compound & system & functional & remark & result \\
\hline
β-Si$_3$N$_4$(0001) surface terminated with 6.0 OH nm⁻² and 6.0 NH nm⁻² & reaction Ru(cymene)(chd) → Ru(cymene)* + chd (Ru(cymene)(chd) = (1,3-cyclohexadiene)(p-cymene)ruthenium), 1.50 nm² supercell, gas pressure 10 Pa & transition-state theory on r²SCAN+rVV10 & this method missed its lab check on sticking probabilities; a lower path may exist; from a constrained structure, not a true saddle; the slab has a lower form; with estimated vibrations & log10 of the site-normalised net rate (s⁻¹) at 150 °C, parallel reactions not considered -32.8; log10 of the site-normalised net rate (s⁻¹) at 250 °C, parallel reactions not considered -26.9; log10 of the site-normalised net rate (s⁻¹) at 350 °C, parallel reactions not considered -22.8; log10 of the site-normalised net rate (s⁻¹) at 450 °C, parallel reactions not considered -19.9 \\
a-SiO$_2$ with a surface OH coverage of 4.1 per nm² & reaction C2H3O2* + H2O → AcOH + OH* at a full inhibitor layer of acetic acid (bound by AcOH + OH* → C2H3O2* + H2O; 3.4 per nm²), 1.45 nm² supercell, gas pressure 10 Pa & transition-state theory on r²SCAN+rVV10 & this method missed its lab check on layers' densities and losses; one patch of a glass that a learned potential made; the loss may only thin the layer; the saddle covers only part of the step; the slab has a lower form & log10 of the site-normalised net rate (s⁻¹) at 150 °C, parallel reactions not considered 1.2; log10 of the site-normalised net rate (s⁻¹) at 250 °C, parallel reactions not considered 1.0; log10 of the site-normalised net rate (s⁻¹) at 350 °C, parallel reactions not considered 0.9; log10 of the site-normalised net rate (s⁻¹) at 450 °C, parallel reactions not considered 0.8 \\
clean (0001) facet of Ru & reaction HfCl4 → HfCl3* + Cl* at a full inhibitor layer of butylamine (bound by BuNH2 → C4H10N* + ½ H2; 2.5 per nm²), less one molecule per cell,, 1.57 nm² supercell, gas pressure 10 Pa & transition-state theory on optB88-vdW//r²SCAN+rVV10 & not checked against measurements; the product can fall back, so it assumes a further step that takes 1 s; with estimated vibrations & log10 of the site-normalised net rate (s⁻¹) at 150 °C, parallel reactions not considered -1.3; log10 of the site-normalised net rate (s⁻¹) at 250 °C, parallel reactions not considered -0.9; log10 of the site-normalised net rate (s⁻¹) at 350 °C, parallel reactions not considered -0.7 \\
amorphous HfO$_2$ at 6.7 OH per nm² with surface O-MoO$_2$Cl* formed via O-H* + MoO$_2$Cl$_2$ → O-MoO$_2$Cl* + HCl & reaction MoO2Cl* + H2 → MoHOCl(OH)*, 1.19 nm² supercell, gas pressure 10 Pa & transition-state theory on r²SCAN+rVV10 & not checked against measurements; a lower path may exist; one patch of a glass that a learned potential made; the product can fall back, so it assumes a further step that takes 1 s; with estimated vibrations & log10 of the site-normalised net rate (s⁻¹) at 150 °C, parallel reactions not considered -15.5; log10 of the site-normalised net rate (s⁻¹) at 250 °C, parallel reactions not considered -14.8; log10 of the site-normalised net rate (s⁻¹) at 350 °C, parallel reactions not considered -14.3; log10 of the site-normalised net rate (s⁻¹) at 450 °C, parallel reactions not considered -14.0 \\
clean (110) facet of W & reaction AlMe2(OiPr) → AlC4H10O* + CH3* (AlMe2(OiPr) = isopropoxodimethylaluminium) at a full inhibitor layer of acetic acid (bound by AcOH → C2H3O2* + ½ H2; 7.4 per nm²), 1.48 nm² supercell, gas pressure 10 Pa & transition-state theory on optB88-vdW//r²SCAN+rVV10 & not checked against measurements; from a constrained structure, not a true saddle; the final products' energy is unknown; with estimated vibrations & log10 of the site-normalised net rate (s⁻¹) at 150 °C, parallel reactions not considered -81.0; log10 of the site-normalised net rate (s⁻¹) at 250 °C, parallel reactions not considered -64.2; log10 of the site-normalised net rate (s⁻¹) at 350 °C, parallel reactions not considered -54.3 \\
a-Al$_2$O$_3$ with a surface OH coverage of 7.2 per nm² & reaction O-H* + WCl5 → O-WCl4* + HCl at a full inhibitor layer of (dimethylamino)trimethylsilane (bound by SiMe3(NMe2) + H* → SiC3H9* + C2H7N; 2.7 per nm²), less one molecule per cell,, 1.11 nm² supercell, gas pressure 10 Pa & transition-state theory on rev-vdW-DF2//r²SCAN+rVV10 & not checked against measurements; an unconfirmed saddle; one patch of a glass that a learned potential made; the slab has a lower form; with estimated vibrations & log10 of the site-normalised net rate (s⁻¹) at 250 °C, parallel reactions not considered 4.1; log10 of the site-normalised net rate (s⁻¹) at 400 °C, parallel reactions not considered 4.0; log10 of the site-normalised net rate (s⁻¹) at 550 °C, parallel reactions not considered 4.0 \\
bare TiN(100) surface & reaction [C5H4N]* + Ru(dmbd)(CO)3 → [C5H4N]Ru(dmbd)(CO)2* + CO (Ru(dmbd)(CO)3 = tricarbonyl(2,3-dimethylbutadiene)ruthenium) at a full inhibitor layer of pyridine (bound by pyridine → C5H4N* + ½ H2; 4.5 per nm²), less one molecule per cell,, 1.78 nm² supercell, gas pressure 10 Pa & transition-state theory on rev-vdW-DF2//r²SCAN+rVV10 & not checked against measurements; from a constrained structure, not a true saddle; its electronic state is in doubt; the final products' energy is unknown; with estimated vibrations & log10 of the site-normalised net rate (s⁻¹) at 150 °C, parallel reactions not considered -49.4; log10 of the site-normalised net rate (s⁻¹) at 250 °C, parallel reactions not considered -40.5; log10 of the site-normalised net rate (s⁻¹) at 350 °C, parallel reactions not considered -34.4 \\
clean (111) facet of Cu & reaction Ru(dmbd)(CO)3 → Ru(dmbd)(CO)2* + CO* (Ru(dmbd)(CO)3 = tricarbonyl(2,3-dimethylbutadiene)ruthenium) at a full inhibitor layer of ethanol (bound by EtOH → C2H5O* + ½ H2; 4.7 per nm²), less one molecule per cell,, 1.48 nm² supercell, gas pressure 10 Pa & transition-state theory on rev-vdW-DF2//r²SCAN+rVV10 & not checked against measurements; an unconfirmed saddle; the inhibitors move aside, over an unknown barrier; the product can fall back, so it assumes a further step that takes 1 s; the top may be a constrained point on the way into the layer; with estimated vibrations & log10 of the site-normalised net rate (s⁻¹) at 150 °C, parallel reactions not considered -21.2; log10 of the site-normalised net rate (s⁻¹) at 250 °C, parallel reactions not considered -20.3; log10 of the site-normalised net rate (s⁻¹) at 350 °C, parallel reactions not considered -19.7 \\